Computed values

L12 NbRh₃(110)/hexagonal Zr₅Ge₃(101̄0) by r²SCAN+rVV10 → separation work 4.95 J m⁻², shortest interfacial contact distance 2.47 Å, contact potential difference V_CPD 0.79 eV
L12 CuAu₃(100)/tetragonal GeO₂(100) contact by r²SCAN+rVV10 with HSE06 band edges (remark: this method failed a lab check: a barrier's change between two metals on one substrate) → n-type SBH 0.46 eV, p-type SBH 3.29 eV
cubic ErSb(100)/ferroelectric orthorhombic HfO₂(100) contact by r²SCAN+rVV10 with HSE06 band edges (remark: this method failed a lab check: a barrier's change between two metals on one substrate; 4f levels left out) → n-type SBH 1.52 eV, p-type SBH 4.52 eV
Cu3Au(111) on SnO2(101) (rutile structure) by r²SCAN+rVV10 (remark: this method failed a lab check: a work of adhesion's change between two substrates) → ideal work of separation (W_sep) 1.53 J m⁻², work of adhesion (limited to the metal's work of cohesion) 1.53 J m⁻², contact angle 93 degrees
ZnO(0001) contacted by YH₂ by r²SCAN with HSE06 band edges (remark: this method failed its lab check) → n-type SBH -0.56 eV, p-type SBH 3.06 eV
Si(110) contacted by Sc₅Si₃, with segregated Sb by r²SCAN → γ_int 0.72 J m⁻²
Ni(001) on Ti-ended Ti2AlC(0001) (211 MAX structure) by r²SCAN+rVV10 (remark: this method failed its lab check) → ideal work of separation (W_sep) 5.33 J m⁻², work of adhesion (limited to the metal's work of cohesion) 5.33 J m⁻², contact angle 34 degrees
6H-SiC(0001̄) contacted by Pd₂Ga by r²SCAN → γ_int 1.49 J m⁻²
V3Si on Si(111) by r²SCAN → γ_int 0.81 J m⁻²
AlGaSb₂(001) contacted by HfIr₃ by r²SCAN → γ_int 0.83 J m⁻²
Ti2Ga on Si(001) by r²SCAN → γ_int 0.44 J m⁻²
Sn(100)/CaWO₄(001) stack by r²SCAN+rVV10 with HSE06 band edges → n-type SBH 1.25 eV